DFT results

compound, system, theory, remark, mean Born effective charge of N (perpendicular to c) [e], mean Born effective charge of N (along c) [e]
Zn/Sn co-substituted wurtzite AlN with cation-site fractions of 4.17% Zn and 4.17% Sn, "stress-free, one quasi-random Al44Zn2Sn2N48 cell", r²SCAN+rVV10, -, -2.54, -2.69
wurtzite Al0.67Sc0.33N with 8.33% B on the cation sublattice, "(0001) film at -3% biaxial strain, one quasi-random Al28Sc16B4N48 cell", r²SCAN+rVV10, -, -2.79, -2.88
Be/Hf co-substituted wurtzite AlN with cation-site fractions of 16.7% Be and 16.7% Hf, "stress-free, one quasi-random Al32Be8Hf8N48 cell", r²SCAN+rVV10, -, -2.64, -2.87
Mg/V co-substituted wurtzite AlN with cation-site fractions of 25% Mg and 12.5% V, "stress-free, one quasi-random Al30Mg12V6N48 cell", r²SCAN+rVV10, "the gap is narrow, which makes responses unsure", -2.55, -2.75